When TiTaCSi in No. 160 is calculated with SevenNet-0 (machine-learned potential), the Hill shear modulus is 70.72 GPa, the isotropic Young's modulus in the Voigt–Reuss–Hill (VRH) scheme is 188.1 GPa, the elastic modulus C11 is 269.7 GPa, the elastic modulus C12 is 116.0 GPa, the elastic modulus C13 is 154.1 GPa and the elastic modulus C33 is 278.5 GPa.

We ran MACE-MPA-0 (machine-learned potential) on LuYbAl₂O₆ in No. 164 and found that its Hill shear modulus is 64.30 GPa, its isotropic Young's modulus in the Voigt–Reuss–Hill (VRH) scheme is 169.6 GPa, its elastic modulus C11 is 210.1 GPa, its elastic modulus C12 is 113.5 GPa, its elastic modulus C13 is 118.9 GPa and its elastic modulus C33 is 297.7 GPa.

When Al₃P₂As in No. 44 is calculated with PET-OMat-S (machine-learned potential), the Hill shear modulus is 44.02 GPa, the isotropic Young's modulus in the Voigt–Reuss–Hill (VRH) scheme is 111.0 GPa, the ν_H is 0.260, the Vickers hardness (empirical model) is 6.648 GPa, the longitudinal sound speed in the polycrystalline material is 6.992 km s⁻¹ and the shear sound speed (polycrystalline) is 3.982 km s⁻¹.

When CaPb₂PSb in No. 156 is calculated with DFT (PBEsol), the Hill shear modulus is 15.36 GPa, the isotropic Young's modulus in the Voigt–Reuss–Hill (VRH) scheme is 39.84 GPa, the elastic modulus C11 is 63.21 GPa, the elastic modulus C12 is 26.22 GPa, the elastic modulus C13 is 18.65 GPa and the elastic modulus C33 is 46.23 GPa.

We ran PET-OMat-S (machine-learned potential) on BeCd₂S₂Se in No. 156 and found that its Hill shear modulus is 21.86 GPa, its isotropic Young's modulus in the Voigt–Reuss–Hill (VRH) scheme is 58.13 GPa, its elastic modulus C11 is 82.48 GPa, its elastic modulus C12 is 39.11 GPa, its elastic modulus C13 is 38.71 GPa and its elastic modulus C33 is 119.8 GPa.

When ScTaIr₆B in No. 216 is calculated with MACE-MPA-0 (machine-learned potential), the Hill shear modulus is 145.8 GPa, the isotropic Young's modulus in the Voigt–Reuss–Hill (VRH) scheme is 379.7 GPa, the elastic modulus C11 is 514.1 GPa, the elastic modulus C12 is 222.0 GPa and the elastic modulus C44 is 145.7 GPa.

When SiC in No. 156 is calculated with PET-OMAD-S (machine-learned potential), the Hill shear modulus is 177.4 GPa, the isotropic Young's modulus in the Voigt–Reuss–Hill (VRH) scheme is 416.5 GPa and the ΔE relative to P63mc is 1.07 meV per atom. When SiC (phase not stated) is measured, the shear modulus is 190 GPa (ceramic) and the Young's modulus is 410 GPa (dense ceramic).

We ran PET-OMat-S (machine-learned potential) on Pb2Si3C5 in P3m1 and found that its Hill shear modulus is 94.60 GPa, its isotropic Young's modulus in the Voigt–Reuss–Hill (VRH) scheme is 231.9 GPa, its elastic modulus C11 is 276.0 GPa, its elastic modulus C12 is 71.42 GPa, its elastic modulus C13 is 61.83 GPa and its elastic modulus C33 is 329.3 GPa.

When Sc₂Sn₂O₇ in No. 227 is calculated with MACE-MPA-0 (machine-learned potential), the Hill shear modulus is 98.87 GPa, the isotropic Young's modulus in the Voigt–Reuss–Hill (VRH) scheme is 255.4 GPa, the elastic modulus C11 is 387.6 GPa, the elastic modulus C12 is 112.4 GPa and the elastic modulus C44 is 79.05 GPa.

We ran MACE-MPA-0 (machine-learned potential) on Ti2Al3C4 in P63/mmc and found that its Hill shear modulus is 127.3 GPa, its isotropic Young's modulus in the Voigt–Reuss–Hill (VRH) scheme is 319.8 GPa, its elastic modulus C11 is 427.4 GPa, its elastic modulus C12 is 182.5 GPa, its elastic modulus C13 is 118.8 GPa and its elastic modulus C33 is 314.2 GPa.

We ran MACE-MPA-0 (machine-learned potential) on lonsdaleite Ge (initial structure: lonsdaleite) and found that its Hill shear modulus is 47.00 GPa, its isotropic Young's modulus in the Voigt–Reuss–Hill (VRH) scheme is 117.1 GPa, its elastic modulus C11 is 140.9 GPa, its elastic modulus C12 is 49.75 GPa, its elastic modulus C13 is 35.70 GPa and its elastic modulus C33 is 167.8 GPa. In experiments on Ge (Fd-3m), the shear modulus is 53 GPa and the Young's modulus is 131.1 GPa (298 K).

When AlN in F-43m is calculated with PET-MAD-S 1.6 (machine-learned potential), the Hill shear modulus is 132.3 GPa, the isotropic Young's modulus in the Voigt–Reuss–Hill (VRH) scheme is 322.6 GPa, the elastic modulus C11 is 292.0 GPa, the elastic modulus C12 is 141.5 GPa, the elastic modulus C44 is 192.9 GPa and the ν_H is 0.220. Measurements on AlN (P63mc) find a shear modulus of 130.8 GPa. Measurements on AlN (hexagonal, P63mc) find a Young's modulus of 350 GPa (ceramic, approximate) and a Poisson's ratio of 0.25 (ceramic).